Y2O2Te [I4/mmm], +2% biaxial strain in the (110) plane, other dimensions held
functional: DFT-PBEsol
total (electronic + ionic) dielectric constant: 29.0

NaC9H7O7 [P-1, triclinic], -0.5% uniaxial strain along [001]
functional: r²SCAN+D3(BJ)
total (electronic + ionic) dielectric constant: 4.4